DFT results

## [TiCl<sub>5</sub>(H<sub>2</sub>O)]⁻/[TiCl<sub>5</sub>(H<sub>2</sub>O)]²⁻ redox couple in water
PBE0-D3(BJ)/SMD//B3LYP-D4 with no outer waters and a literature proton hydration energy results
remark: the same calculation in ωB97M-V/SMD missed its lab check; the method's mean absolute error on like measurements is 0.38 V
standard reduction potential vs. SHE: -0.04 V

## aqueous reduction [VOF<sub>5</sub>]²⁻ + H⁺ + e⁻ → [VF<sub>5</sub>(OH)]²⁻
r2SCAN-D4/SMD//B3LYP-D4 with no outer waters results
remark: the same calculation in ωB97M-V/SMD missed its lab check; the method's mean absolute error on like measurements is 0.26 V
standard reduction potential vs. SHE: 0.35 V